First-principles data

Task: estimate the r2SCAN+rVV10 result for tetragonal Eu3IBrF4 in No. 107 (remark: the magnetic order is undecided).
Answer: maximum atomic magnetic moment μ_max 6.78 μ_B, net magnetization 1.30 T and FM stabilisation energy against the most favourable competing order 0.0 meV per magnetic atom

Q: What does r2SCAN+U give for monoclinic Mg3V2O5 in No. 12?
A: The maximum atomic magnetic moment μ_max is 2.19 μ_B, the net magnetization is 0.00 T and the FM stabilisation energy against the most favourable competing order is -226 meV per magnetic atom.

Task: estimate the r2SCAN result for hexagonal VWC2 in No. 194.
Answer: maximum atomic magnetic moment μ_max 0.72 μ_B, net magnetization 0.00 T, absolute value of the spin polarization at EF 0.0 % and FM stabilisation energy against the most favourable competing order -5 meV per magnetic atom

Q: What does r2SCAN give for tetragonal Eu4Ti3O10 in No. 139 (remark: the magnetic order is undecided)?
A: The maximum atomic magnetic moment μ_max is 6.70 μ_B, the net magnetization is 1.54 T, the absolute value of the spin polarization at EF is 84 % and the FM stabilisation energy against the most favourable competing order is 1 meV per magnetic atom.

Q: What does r2SCAN give for monoclinic Cu3MgCoO6 in No. 5?
A: The maximum atomic magnetic moment μ_max is 0.60 μ_B, the net magnetization is 0.00 T and the FM stabilisation energy against the most favourable competing order is -12 meV per magnetic atom.

Q: What does r2SCAN+U give for double perovskite Sr2CrRuO6 in No. 225?
A: The maximum atomic magnetic moment μ_max is 2.24 μ_B, the net magnetization is 0.00 T and the FM stabilisation energy against the most favourable competing order is -281 meV per magnetic atom.

Q: What does r2SCAN+rVV10 give for triclinic Cs2CrI4 in No. 2?
A: The maximum atomic magnetic moment μ_max is 3.71 μ_B, the net magnetization is 0.00 T and the FM stabilisation energy against the most favourable competing order is -3.8 meV per magnetic atom.

Q: What does r2SCAN+U give for triclinic Na6Ni3Sn7O20 in No. 2 (remark: the magnetic order is undecided)?
A: The maximum atomic magnetic moment μ_max is 1.69 μ_B, the net magnetization is 0.05 T and the FM stabilisation energy against the most favourable competing order is -1 meV per magnetic atom.

Task: estimate the r2SCAN+rVV10 result for Tl2MnGeSe4 in I-42m.
Answer: maximum atomic magnetic moment μ_max 4.30 μ_B, net magnetization 0.00 T and FM stabilisation energy against the most favourable competing order -18 meV per magnetic atom

Q: What does PBE give for Na3Mn2Sb2As2 in P4mm?
A: The maximum atomic magnetic moment μ_max is 3.50 μ_B, the net magnetization is 0.00 T, the absolute value of the spin polarization at EF is 0.0 % and the FM stabilisation energy against the most favourable competing order is -351 meV per magnetic atom.

Q: What does r2SCAN give for UCrC2 in Pnma?
A: The maximum atomic magnetic moment μ_max is 1.49 μ_B, the net magnetization is 0.00 T, the absolute value of the spin polarization at EF is 0.0 % and the FM stabilisation energy against the most favourable competing order is -56 meV per magnetic atom.

Task: estimate the r2SCAN result for LiEu2N in P-3m1.
Answer: maximum atomic magnetic moment μ_max 6.65 μ_B, net magnetization 0.00 T, absolute value of the spin polarization at EF 0.0 % and FM stabilisation energy against the most favourable competing order -9 meV per magnetic atom

Task: estimate the r2SCAN+rVV10 result for NiAs-type manganese selenide in No. 194.
Answer: maximum atomic magnetic moment μ_max 4.30 μ_B, net magnetization 0.00 T and FM stabilisation energy against the most favourable competing order -192 meV per magnetic atom

Q: What does PBE give for CsCrTe2 in R-3m?
A: The maximum atomic magnetic moment μ_max is 3.13 μ_B, the net magnetization is 0.00 T and the FM stabilisation energy against the most favourable competing order is -1 meV per magnetic atom.

Q: What does r2SCAN give for cubic MgCoNiGa in No. 216?
A: The maximum atomic magnetic moment μ_max is 1.30 μ_B, the net magnetization is 0.00 T, the absolute value of the spin polarization at EF is 0.0 % and the FM stabilisation energy against the most favourable competing order is -90 meV per magnetic atom.

Task: estimate the r2SCAN result for hexagonal KLi2Fe6Ge4 in No. 191.
Answer: maximum atomic magnetic moment μ_max 2.49 μ_B, net magnetization 0.00 T, absolute value of the spin polarization at EF 0.0 % and FM stabilisation energy against the most favourable competing order -47 meV per magnetic atom